First-principles data

## A15 Ti$_{3}$Au, W incorporated on the Au sublattice, on 1 of 8 sublattice sites
BEEF-vdW results
density of states N(E) averaged over approximately E$_{F}$ ± 0.4 eV: 1.313 states/eV per atom

## Au$_{14}$AgAl (P4/mmm), neutral Au vacancy (site 1 of 5), 32-atom host supercell
DFT (PBEsol) results
density of states N(E) averaged over approximately E$_{F}$ ± 0.4 eV: 0.300 states/eV per atom

## Sc$_{4}$RhNi$_{2}$Zn (R$\bar{3}$m), Cd incorporated on the Zn sublattice, on 1 of 4 sublattice sites
hybrid DFT (HSE06) results
density of states N(E) averaged over approximately E$_{F}$ ± 0.4 eV: 0.475 states/eV per atom

## NbSe$_{2}$ (P6$_{3}$/mmc), Y incorporated on the Nb sublattice (site 2 of 2), on 1 of 12 sublattice sites
rVV10 results
density of states N(E) averaged over approximately E$_{F}$ ± 0.4 eV: 0.627 states/eV per atom

## NiCu$_{3}$ (P4/mmm)
DFT (PBEsol) results
density of states N(E) averaged over approximately E$_{F}$ ± 0.4 eV: 0.760 states/eV per atom

## Pt$_{3}$In$_{8}$Ga (Pm$\bar{3}$m), neutral antisite Ga on the Pt sublattice, 24-atom host supercell
hybrid DFT (HSE06) results
density of states N(E) averaged over approximately E$_{F}$ ± 0.4 eV: 0.266 states/eV per atom

## Hf6CN (P-31c), neutral C interstitial, 32-atom cell
hybrid DFT (HSE06) results
density of states N(E) averaged over approximately E$_{F}$ ± 0.4 eV: 0.501 states/eV per atom

## Sn$_{2}$Si$_{4}$C$_{3}$Ge$_{3}$ (Pm), neutral Si vacancy (site 3 of 4), 24-atom host supercell
AM05 results
density of states N(E) averaged over approximately E$_{F}$ ± 0.4 eV: 0.254 states/eV per atom